Computed values

Within DFT-PBEsol, Pb₄SSeTe₂ [No. 25] (-0.8% (001) biaxial strain) (remark: doubtful: the gap is so narrow that the bands may be inverted) is found to have a CBM effective mass of 0.12 m0.
Within optB88-vdW, SnGe3O8 [P2] (+1% uniaxial strain along [001]) is found to have a CBM effective mass of 0.16 m0.
Within DFT (LDA), GeO₂Sn [No. 99] is found to have a CBM effective mass of 0.28 m0.
Within PBE+D3(BJ), GaIn₃Se₂Te₂ [No. 156] (remark: doubtful: the gap is so narrow that the bands may be inverted) is found to have a CBM effective mass of 0.05 m0.
Within DFT-PBE, MoO₁₂W₃ [No. 75] is found to have a CBM effective mass of 0.24 m0.
Ce₃HfO₈ [No. 123] (pressurized to 1.5 GPa) was studied in DFT-PBE (remark: doubtful), where its CBM effective mass equals 7.33 m0.
Within DFT-PBEsol, weberite-type O₇TaY₃ [No. 20] is found to have a CBM effective mass of 1.11 m0.
Within GLLB-SC, B₂CS [No. 160] is found to have a CBM effective mass of 0.38 m0.
Within PBE+D3(BJ), MgS₅Zn₄ [No. 160] ((0001) in-plane biaxial strain of +3%, no out-of-plane cell relaxation) is found to have a CBM effective mass of 0.17 m0.
Within WC, CdF₃Rb [No. 221] is found to have a CBM effective mass of 0.42 m0.
GeO₈Si₃ [No. 10] (+2% (001) biaxial strain) was studied in DFT-PBEsol, where its CBM effective mass equals 0.40 m0.
Within DFT-PBE, BaCaO₆Zr₂ [No. 123] (same cell size and shape as BaSrZr₂O₆) is found to have a CBM effective mass of 0.52 m0.
Within DFT-PBEsol, arsenopyrite-type RuSSb (+0.75% [010] uniaxial strain) (remark: doubtful) is found to have a CBM effective mass of 0.65 m0.
Within DFT-PBEsol, 2H delafossite CuInO₂ (+2% [0001] uniaxial strain) (remark: doubtful: the gap is so narrow that the bands may be inverted) is found to have a CBM effective mass of 0.46 m0.
Within PBE+D3(BJ), orthorhombic GeN₂Zn is found to have a CBM effective mass of 0.17 m0.
MoSSe [No. 187] (-1.5% [112̄0] uniaxial strain, lateral dimensions fixed) was studied in PBE+D3(BJ) (remark: doubtful), where its CBM effective mass equals 0.53 m0.
Within DFT-PBE, HfO₄Zr [No. 7] is found to have a CBM effective mass of 1.95 m0.
Cs₂F₆NaY [No. 225] was studied in DFT-r2SCAN, where its CBM effective mass equals 0.46 m0.
GeN₂OSi [No. 8] ((100) in-plane biaxial strain of -2.25%, no out-of-plane cell relaxation) was studied in DFT-PBEsol, where its CBM effective mass equals 0.42 m0.
Ba₃O₉Sn₂Zr [No. 123] (-1.2% (001) biaxial strain) was studied in DFT-PBE, where its CBM effective mass equals 0.25 m0.
Ga₂O₇Zn₄ [No. 194] (-0.75% [112̄0] uniaxial strain) was studied in DFT-PBEsol, where its CBM effective mass equals 0.17 m0.
AlGa₃N₄ [No. 6] was studied in DFT-PBEsol, where its CBM effective mass equals 0.21 m0.
Within rVV10, Se₂W [No. 194] (same cell size and shape as WS₂) is found to have a CBM effective mass of 0.36 m0.
rock-salt BrNa (-1.2% (001) biaxial strain) was studied in LAK, where its CBM effective mass equals 0.33 m0.
AlGaN₂ [No. 156] was studied in DFT-PBEsol, where its CBM effective mass equals 0.23 m0.
Cd₅HgS₃Se₃ [No. 8] (+2% (001) biaxial strain) was studied in DFT-PBE, where its CBM effective mass equals 0.05 m0.
Within DFT-PBEsol, BMgNaO₃ [No. 15] (+1% [100] uniaxial strain, lateral dimensions fixed) is found to have a CBM effective mass of 0.46 m0.
Within rSCAN, BaO₆PbTi₂ [No. 123] (same cell size and shape as SrPbTi₂O₆) (remark: doubtful) is found to have a CBM effective mass of 0.66 m0.
AlGaIn₂O₆ [No. 8] (-0.75% (001) biaxial strain) was studied in DFT-PBEsol, where its CBM effective mass equals 0.25 m0.
Within vdW-DF-cx, B₃In₂N₅ [No. 42] (pressurized to 1 GPa) is found to have a CBM effective mass of 0.47 m0.
Within DFT-r2SCAN, ScGaAl2S6 [R3] is found to have a CBM effective mass of 0.53 m0.
Within revPBE+D3, AlCdInO₄ [No. 160] (+1.6% (112̄0) biaxial strain) is found to have a CBM effective mass of 0.22 m0.